Formula, Space group, System, Theory, Remark, Result
LaRbSiS4, Pnma, (010) face, r2SCAN, -, surface energy σ 0.30 J/m^2
Hf4BN2, Cmcm, -, r2SCAN+rVV10, -, atomic volume 13.5 Å^3/atom
WB4, P63/mmc, (10-10) surface, r2SCAN, -, surface energy σ 2.97 J/m^2
luzonite-type In3GaAs4, P-43m, (100) surface, RPBE, "on (100), C next to In, O to As and In", RPBE energy barrier for dissociative chemisorption of CO2(g) 2.333 eV
AuSb2As, P4mm, -, r2SCAN, -, formation enthalpy 0.01 eV per atom
Sb3O2Se3, I4/mmm, -, r2SCAN+rVV10, -, atomic volume 20.9 Å^3/atom
ordered Sc3Te0.5Se1.5, P2_1/m, -, r2SCAN, the magnetic order is undecided, highest magnetic moment on any atom 0.23 μ_B; μ_0M_s 0.04 T; absolute value of the spin polarization at EF 17 %; energy of the lowest non-ferromagnetic order relative to the ferromagnetic state 0.0 meV per magnetic atom
Sn2Co21B6, Fm-3m, -, r2SCAN, with most of the surface rearranged, crystal elongation from the Wulff construction 1; flatness of the equilibrium crystal shape 1; dominant facet family's share of the equilibrium crystal shape (ECS) area 51 %; weighted surface energy of the Wulff shape 2.15 J/m^2; E_f of a 5 nm nanoparticle 0.091 eV per atom; Wulff shape sphericity Ψ 0.95